Computed values

formula, system, theory, remark, energy measured from that of the polar phase [meV per 4-atom cell]
single layer of SnS-type SnTe, "at +4% strain along the armchair axis with the other axis held, in a form with no polar shift, on the polar form's lattice", r2SCAN+rVV10, not checked against measurements, 74.13